{"compound": "a-InGaZnO4 (cooling rate 3 K/ps)", "system": "O atom (bonded to 3 In and 1 Ga; 2.61 Å from the defect) at interstitial H (charge -1; as a hydroxyl; nearest metals In at 2.5 Å, Zn at 2.6 Å, In at 2.6 Å, Ga at 2.8 Å and Zn at 2.8 Å)", "method": "r²SCAN", "remark": "not checked against measurements; a learned potential made the glass; it may ionize in a larger cell; metals trap two of the electrons, and in HSE06 such forms are almost never as stable as charge +1; without the cell's charged background, about 0.2 eV higher per unit of positive charge; with the core hole its sign may differ", "initial-state O 1s binding-energy shift (relative to its element's mean in the defect-free film) [eV]": -0.32, "initial-state O 1s binding-energy shift (relative to the same atom without the defect) [eV]": -0.10}
{"compound": "a-In–Ga–Zn–O with cation ratio In:Ga:Zn = 10:1:1", "system": "O atom (bonded to 4 In; 2.64 Å from the defect) at interstitial H (charge -1; as a hydroxyl; nearest metals In at 2.5 Å, In at 2.6 Å, In at 2.8 Å, In at 2.8 Å and Zn at 3.4 Å)", "method": "r²SCAN", "remark": "not checked against measurements; a learned potential made the glass; it may ionize in a larger cell; metals trap two of the electrons, and in HSE06 such forms are almost never as stable as charge +1; without the cell's charged background, about 0.2 eV higher per unit of positive charge; with the core hole its sign may differ", "initial-state O 1s binding-energy shift (relative to its element's mean in the defect-free film) [eV]": -0.03, "initial-state O 1s binding-energy shift (relative to the same atom without the defect) [eV]": -0.20}
{"compound": "amorphous In-Ga-Zn oxide (In:Ga:Zn = 3:1:1)", "system": "O atom (bonded to 3 In and 1 Zn; 2.79 Å from the defect) at an O vacancy (charge +2; the missing O was bonded to 4 In; nearest metals In at 2.3 Å, In at 2.4 Å, In at 2.5 Å, In at 2.6 Å and In at 3.6 Å)", "method": "r²SCAN", "remark": "not checked against measurements; a learned potential made the glass; without the cell's charged background, about 0.2 eV higher per unit of positive charge; with the core hole its sign may differ", "initial-state O 1s binding-energy shift (relative to its element's mean in the defect-free film) [eV]": 0.57, "initial-state O 1s binding-energy shift (relative to the same atom without the defect) [eV]": 0.63}